{"formula": "orthorhombic NiPtGeSi(100) surface", "sg": "Pmn2_1, orthorhombic", "case": "7.1 Å thick layer", "xc": "DFT (PBEsol)", "mean nearest-neighbour distance [Å]": 2.335, "film thickness (nucleus to nucleus) [Å]": 5.461, "min. internuclear distance [Å]": 2.263}
{"formula": "trigonal Cd2AsBr(11-20) surface", "sg": "P3m1, trigonal", "case": "6.7 Å thick layer", "xc": "DFT (PBE)", "mean nearest-neighbour distance [Å]": 2.628, "film thickness (nucleus to nucleus) [Å]": 5.139, "min. internuclear distance [Å]": 2.547}
{"formula": "rhombohedral ordered CdS0.5Se0.5(11-20) surface", "sg": "R3m, rhombohedral", "case": "4.3 Å thick layer", "xc": "DFT (PBE)", "mean nearest-neighbour distance [Å]": 2.511, "film thickness (nucleus to nucleus) [Å]": 2.723, "min. internuclear distance [Å]": 2.475}
{"formula": "monoclinic Co2AgCu(010) surface", "sg": "Cm, monoclinic", "case": "5.2 Å thick layer", "xc": "DFT (PBEsol)", "mean nearest-neighbour distance [Å]": 2.360, "film thickness (nucleus to nucleus) [Å]": 4.204, "min. internuclear distance [Å]": 2.254}
{"formula": "tetragonal KMnP(100) surface", "sg": "P4/nmm, tetragonal", "case": "3.8 Å thick layer", "xc": "DFT (PBE)", "remark": "not the ground state", "mean nearest-neighbour distance [Å]": 2.548, "film thickness (nucleus to nucleus) [Å]": 2.905, "min. internuclear distance [Å]": 2.231}
{"formula": "monoclinic VSnS2Se2", "sg": "Pm, monoclinic", "case": "nanosheet, 2 monolayers", "xc": "PBE+D3(BJ)", "mean nearest-neighbour distance [Å]": 2.446, "vertical height h between the lowest and highest atoms [Å]": 8.761, "mean interlayer d-spacing [Å]": 5.722}
{"formula": "orthorhombic CsAuO(100) surface", "sg": "Cmcm, orthorhombic", "case": "11.6 Å thick layer", "xc": "r2SCAN meta-GGA", "mean nearest-neighbour distance [Å]": 2.314, "film thickness (nucleus to nucleus) [Å]": 8.786, "min. internuclear distance [Å]": 2.024}
{"formula": "gamma-CuBr(110) surface", "case": "7.9 Å thick layer", "xc": "DFT (PBEsol)", "remark": "doubtful: the cells may differ in a second way, such as a distortion that only some of them made, so their differences needn't come from the stated change", "mean nearest-neighbour distance [Å]": 2.387, "film thickness (nucleus to nucleus) [Å]": 5.831, "min. internuclear distance [Å]": 2.381}
{"formula": "rhombohedral ordered Mg0.5Zn0.5O(11-20) surface", "sg": "R3m, rhombohedral", "case": "4.9 Å thick layer", "xc": "DFT (PBE)", "mean nearest-neighbour distance [Å]": 1.905, "film thickness (nucleus to nucleus) [Å]": 3.273, "min. internuclear distance [Å]": 1.864}
{"formula": "tetragonal Nb2CN(110) surface", "sg": "P4/mmm, tetragonal", "case": "6.6 Å thick layer", "xc": "DFT (PBEsol)", "mean nearest-neighbour distance [Å]": 2.134, "film thickness (nucleus to nucleus) [Å]": 4.710, "min. internuclear distance [Å]": 2.041}
{"formula": "PdSb2", "sg": "Pa-3", "case": "(001) surface, 6.5 Å film", "xc": "DFT (PBEsol)", "mean nearest-neighbour distance [Å]": 2.568, "film thickness (nucleus to nucleus) [Å]": 4.380, "min. internuclear distance [Å]": 2.565}
{"formula": "rock-salt LuBi(001) surface", "sg": "Fm-3m, cubic", "case": "6.1 Å thick layer", "xc": "DFT (PBEsol)", "mean nearest-neighbour distance [Å]": 3.067, "film thickness (nucleus to nucleus) [Å]": 3.591, "min. internuclear distance [Å]": 3.067}